a-In-Ga-O (cation ratio In:Ga = 2:1), O atom (bonded to 2 In and 1 Ga; 2.79 Å from the defect) at interstitial H (charge -1; as a hydroxyl; nearest metals Ga at 2.3 Å, Ga at 2.4 Å, In at 2.6 Å, In at 2.8 Å and Ga at 3.0 Å) by LAK on r²SCAN geometries (remark: such values missed their lab check; a learned potential made the glass; it may ionize in a larger cell; metals trap two of the electrons, and in HSE06 such forms are almost never as stable as charge +1; includes a lasting rearrangement of the glass) -> ¹⁷O NMR quadrupolar coupling parameter C_Q 5.02 MHz
a-In-Zn-O (cation ratio In:Zn = 2:1), O atom (bonded to 3 In and 1 Zn; 2.80 Å from the defect) at interstitial H (charge +1; as a hydroxyl; nearest metals Zn at 2.4 Å, Zn at 2.5 Å, Zn at 2.5 Å, In at 2.8 Å and Zn at 2.9 Å) by LAK on r²SCAN geometries (remark: such values missed their lab check; a learned potential made the glass; the sign means little, as η is near 1) -> ¹⁷O NMR quadrupolar coupling parameter C_Q -2.78 MHz
amorphous In-Ga-Zn oxide (In:Ga:Zn = 2:3:1), O atom (bonded to 2 In and 1 Ga at 1.84 to 2.25 Å), defect-free, quenched sample 6 by r²SCAN (remark: such values missed their lab check; a learned potential made the glass) -> ¹⁷O NMR quadrupolar coupling parameter C_Q 4.45 MHz, quadrupolar asymmetry 0.89
amorphous In-Ga-Zn oxide (In:Ga:Zn = 1:4:1), O atom (bonded to 1 In and 2 Ga at 1.82 to 2.18 Å), defect-free, quenched sample 8 by HSE06 on r²SCAN geometries (remark: such values missed their lab check; a learned potential made the glass) -> ¹⁷O NMR quadrupolar coupling parameter C_Q 5.38 MHz
a-Ga-Zn-O (cation ratio Ga:Zn = 1:1), O atom (bonded to 2 Ga and 1 Zn; 3.39 Å from the defect) at interstitial H (charge +1; as a hydroxyl; nearest metals Ga at 2.4 Å, Zn at 2.4 Å, Ga at 3.0 Å, Zn at 3.1 Å and Zn at 3.5 Å) by HSE06 on r²SCAN geometries (remark: such values missed their lab check; a learned potential made the glass) -> ¹⁷O NMR quadrupolar coupling parameter C_Q -4.45 MHz
a-In–Ga–Zn–O with cation ratio In:Ga:Zn = 3:2:1, O atom (bonded to 3 In and 1 Ga at 1.97 to 2.15 Å), sample 3, generated by quenching, no defect introduced by HSE06 on r²SCAN geometries (remark: such values missed their lab check; a learned potential made the glass; the sign means little, as η is near 1) -> ¹⁷O NMR quadrupolar coupling parameter C_Q 0.73 MHz